Computed values

With r²SCAN+rVV10, we obtain for AcZnI (P-3m1) a N(E_F) with SOC of 0.18 per eV per atom.

With r²SCAN+rVV10, we obtain for Cl6Hg3PaTe2 (P21/c) an average Bader volume of Hg of 26.7 Å³, an average Bader volume of Pa of 19.6 Å³, an average Bader volume of Te of 35.4 Å³ and an average Bader volume of Cl of 32.1 Å³.

Calculations on CaIn2HfO6 (calcium indium hafnium oxide) (R3) with DFT-r2SCAN yield a conduction-band effective mass of 0.38 m0.

With r²SCAN+U+rVV10, we obtain for CsAgMn2I8 (cesium silver manganese iodide) (R-3) a magnetization M of 0.7 μB/atom.

With DFT-r2SCAN, we obtain for Mg2PtGe2 (magnesium platinum germanide) (C2/m) a shear modulus μ of 28.2 GPa, a Young's modulus of 76.5 GPa, a Poisson's ratio ν of 0.36, a volumetric mass density of 7.10 g/cc, a bulk modulus B of 88.9 GPa and a universal anisotropy index A^U of 2.4.

With r²SCAN+U+rVV10, we obtain for CoScCl6 (C2) a density of states effective mass of holes of 4.7 m0, a N_v at 300 K of 2.6e+20 cm⁻³ and a VB1–VB2 splitting of 0.14 eV.

With r²SCAN+rVV10, we obtain for C8H18N3S3V (P21) a shear modulus μ of 7.1 GPa, a Young's modulus of 18.0 GPa, a Poisson's ratio ν of 0.27, a volumetric mass density of 1.62 g/cc, a bulk modulus B of 12.7 GPa and a universal anisotropy index A^U of 2.3.

Calculations on Ag6ZnIn (R-3) with DFT-r2SCAN yield a nearest-neighbour Ag–Ag distance of 2.63 Å, an Ag–Zn nearest-neighbor distance of 2.77 Å and an Ag–In nearest-neighbor distance of 2.91 Å.

With DFT-r2SCAN, we obtain for intermetallic RhAg3Zn4 (P4/mmm) an interband part of Im ε(ω) at a photon energy of 0.5 eV of 89, an interband part of Im ε(ω) at a photon energy of 0.75 eV of 51, an interband part of Im ε(ω) at a photon energy of 1 eV of 33, an interband part of Im ε(ω) at a photon energy of 1.25 eV of 21, an interband part of Im ε(ω) at a photon energy of 1.5 eV of 16 and an interband part of Im ε(ω) at a photon energy of 2 eV of 8.8.

With r²SCAN+rVV10, we obtain for C7H12O6 (P21) an electron m* (∥ a) of 1.9 m0, an electron mass parallel to the b-axis of 34 m0 and an effective electron mass along c* of 48 m0.

With r²SCAN shifted to the HSE06 gap, we obtain for KNa2Zn2F7 (potassium sodium zinc fluoride) (I4/mmm) a photon energy hν at the 1 per micron onset of direct absorption of 7.49 eV, a computed absorption onset relative to the band gap of 1.05 eV, a photon energy hν at the 10 per micron onset of direct absorption of 8.34 eV, an α_dir(589 nm) of 0.00 per μm and a η_max of an ideal 0.5 μm thick solar cell (direct transitions only) of 0.0 %.

Calculations on C18H10Cd2N4O12 (C2/m) with r²SCAN+rVV10 yield an E_hull of 261 meV per atom, a cohesive energy per atom of 5.24 eV per atom and a volumetric mass density of 2.44 g/cc.

With r²SCAN+rVV10, we obtain for ClCr2ITe2 (Pmm2) a (ρλ)_max (worst transport axis) of 838 ×10⁻¹⁶ Ω m² and a spin polarization of the current of -1 %.

Calculations on Sr3Al2VO9 (strontium aluminum vanadium oxide) (P-3m1) with DFT-r2SCAN yield a formation energy per atom of -3.0 eV per atom.

Calculations on Ag3BrCl2 (Cc) with r²SCAN+rVV10 yield a cell volume per atom of 23 Å3/atom.

Calculations on intermetallic ZrAl3 (Pmmn) with DFT-r2SCAN yield an electronic density of states at the Fermi level N(E_F) of 0.30 per eV per atom.

Calculations on BaCu2F7 (barium copper fluoride) (C2/c) with DFT-r2SCAN yield an average Ba Bader charge of 1.77 e, an average Cu Bader charge of 1.61 e and an average F Bader charge of -0.71 e.

Calculations on C14H12O2Se (C2/c) with r²SCAN+rVV10 yield an E_hull of 254 meV per atom, a cohesive energy per atom of 5.03 eV per atom and a volumetric mass density of 1.72 g/cc.

With r²SCAN+rVV10, we obtain for CsBSe2 (C2/c) a VB1–VB2 splitting of 0.21 eV.

Calculations on intermetallic Pd3Ag (Imm2) with DFT-r2SCAN yield an interband part of Im ε(ω) at a photon energy of 0.5 eV of 76, an interband part of Im ε(ω) at a photon energy of 0.75 eV of 46, an interband part of Im ε(ω) at a photon energy of 1 eV of 35, an interband part of Im ε(ω) at a photon energy of 1.25 eV of 29, an interband part of Im ε(ω) at a photon energy of 1.5 eV of 24 and an interband part of Im ε(ω) at a photon energy of 2 eV of 16.

With DFT-r2SCAN, we obtain for intermetallic FePt2Cu (R-3m) a N(E_F) with SOC of 0.58 per eV per atom and a cohesive energy per atom with spin-orbit coupling (SOC) of 4.89 eV per atom.

Calculations on K2MgMnCl6 (potassium magnesium manganese chloride) (R-3m) with r²SCAN+U+rVV10 shifted to the HSE06 gap yield a static refractive index n(0) of 1.68, an ε_inf of 2.81, a real part of the complex refractive index at 589 nm of 1.70, an optical birefringence (λ → ∞) of 0.009, a birefringence (λ = 589 nm) of 0.009 and a V_d of 47.

Calculations on CsIO4 (Pnma) with DFT-r2SCAN yield an electron mass parallel to the b-axis of 0.77 m0, a c-axis electron effective mass of 0.81 m0 and an electron m* (∥ a) of 0.85 m0.

With r²SCAN+U, we obtain for AsCrNiO6 (P42nm) a (ρλ)_max (worst transport axis) of 467 ×10⁻¹⁶ Ω m² and a spin polarization of the current of 100 %.